First-principles data

RPBE on rescaled r²SCAN geometries gives a free-standing (111) slab, 0.87 nm thick, of Si2 Ti1 (No. 70) (cell setting a shortest and c longest, 14 layers thick, Si termination top and bottom with the cut 0.28 Å above the next Si layer, ordered adsorbed O at 4.4 nm⁻² on the top side only, 300 K, current flowing along [101̄]) (remark: not checked against measurements; partly reconstructed from the ideal cut; for the clean film: partly reconstructed from the ideal cut) a ballistic conductance normalized to the clean-film value in the same crystallographic direction of 0.876.